Crystal	Symmetry	Functional	Work function [eV]
NbTiO₄(102)	No. 18	r2SCAN	4.4
Pb₃Lu(110)	No. 221	r2SCAN	3.6